| compound | symmetry | functional | states at the Fermi level [per eV per atom] |
|---|---|---|---|
| Sc-Co-Ga compound Sc₅Co₂Ga | I4/mcm, No. 140 | DFT-r2SCAN | 0.78 |
| indium chromium oxide In₂Cr₃O₈ | C2/m, No. 12 | r²SCAN+U | 0.32 |
| BaSrSi2 | Pmc21 | DFT-r2SCAN | 0.20 |
| Hf-Zr compound HfZr₈ | P6/mmm, No. 191 | DFT-r2SCAN | 0.78 |
| Ni-Ga compound Ni₂Ga | C2/m, No. 12 | DFT-r2SCAN | 0.45 |
| La-Bi compound LaBi₅ | Cmmm, No. 65 | r²SCAN+rVV10 | 0.51 |
| Ca-Zn-In compound Ca₄Zn₂In | R3̄m, No. 166 | DFT-r2SCAN | 0.70 |
| CrRh4CuGa2 | P4/mmm | DFT-r2SCAN | 0.38 |